Simulation summary

Hg3In2Se6 [No. 8] was studied in optB86b-vdW, where its theoretical density equals 6.73 g cm⁻³ and its E_compound − E_competing phases equals 20 meV/atom. Within optB86b-vdW, Br2H2Th [No. 63] is found to have a theoretical density of 5.81 g cm⁻³ and an E_compound − E_competing phases of 243 meV/atom. As measured, LiBH4 (Pnma) has a density of 0.666 g/cm³. Within r²SCAN, lithium borohydride (LiBH4) [No. 82] is found to have a theoretical density of 0.72 g cm⁻³, an E_compound − E_competing phases of 24 meV/atom and an atomization energy per atom of 3.20 eV atom⁻¹. Within r2SCAN+rVV10, K2(BF4)F [P21/c] is found to have a theoretical density of 2.69 g cm⁻³, an E_compound − E_competing phases of 23 meV/atom and an atomization energy per atom of 4.76 eV atom⁻¹. Within r²SCAN, F3HgRb [No. 167] is found to have a theoretical density of 5.26 g cm⁻³ and an atomization energy per atom of 2.77 eV atom⁻¹. SbSc3 [No. 221] was studied in GGA-PBEsol, where its theoretical density equals 4.90 g cm⁻³ and its DOS(E_F) equals 1.19 per eV per atom. Within r²SCAN, ReTa3Tc2 [No. 123] is found to have a theoretical density of 15.97 g cm⁻³, an E_compound − E_competing phases of 1 meV/atom, an atomization energy per atom of 7.88 eV atom⁻¹ and a DOS(E_F) of 0.21 per eV per atom. Within vdW-DF3-opt2, AgAuRb [No. 129] is found to have a theoretical density of 7.25 g cm⁻³, an E_compound − E_competing phases of 136 meV/atom and a DOS(E_F) of 0.31 per eV per atom. Within optB86b-vdW, Cs2Au2Hg [Cm] is found to have a theoretical density of 7.32 g cm⁻³. Within r²SCAN, Br2Cd2O [No. 119] is found to have a theoretical density of 5.06 g cm⁻³, an E_compound − E_competing phases of 124 meV/atom and an atomization energy per atom of 2.55 eV atom⁻¹. Within r2SCAN+rVV10, F16Sn6Zr [No. 15] is found to have a theoretical density of 4.78 g cm⁻³, an E_compound − E_competing phases of 16 meV/atom and an atomization energy per atom of 4.57 eV atom⁻¹. HP-LaPtSn was studied in r²SCAN, where its theoretical density equals 10.48 g cm⁻³, its E_compound − E_competing phases equals -69 meV/atom, its atomization energy per atom equals 5.45 eV atom⁻¹ and its DOS(E_F) equals 0.27 per eV per atom. alpha-N2SZr2 was studied in r²SCAN, where its theoretical density equals 5.52 g cm⁻³, its E_compound − E_competing phases equals 11 meV/atom and its atomization energy per atom equals 6.75 eV atom⁻¹. HfIr [No. 63] was studied in r²SCAN, where its theoretical density equals 17.33 g cm⁻³, its atomization energy per atom equals 7.74 eV atom⁻¹ and its DOS(E_F) equals 0.507 per eV per atom. LiPd2Cu [P4/mmm] was studied in r²SCAN, where its theoretical density equals 8.97 g cm⁻³, its E_compound − E_competing phases equals 47 meV/atom, its atomization energy per atom equals 3.67 eV atom⁻¹ and its DOS(E_F) equals 0.31 per eV per atom. Within r²SCAN, Ni4P11 [No. 8] is found to have a theoretical density of 4.16 g cm⁻³, an E_compound − E_competing phases of 99 meV/atom, an atomization energy per atom of 3.98 eV atom⁻¹ and a DOS(E_F) of 0.36 per eV per atom.